Computed values

Q: What does HSE06+BSE give for Cs2F5Fe (space group No. 123)?
A: The binding energy Eb of the lowest-energy direct exciton is 2.132 eV, the optical gap (lowest bright exciton) is 3.651 eV and the index of refraction at 589 nm (excitons included) is 1.506.

Task: estimate the LDA result for GaGeIr (space group No. 216).
Answer: minimum optical phonon frequency ω_min at the Γ point (imaginary modes negative) 168.6 cm^-1